formula & system & method & remark & net atomic charge on Kr (Bader) [e] & maximum atomic displacement of the glass [angstrom] & host strain energy [eV] \\
\hline
amorphous HfAl2O5 & one Kr atom, at one cell's lowest site, centred 0.72 Å from the nearest atom of the undisturbed glass, closest contact Kr to O 2.63 Å, at rest & r2SCAN+rVV10 & a learned potential made the glass; bonds of the glass change; counted from a lower form of the glass & 0.03 & 2.06 & 1.39 \\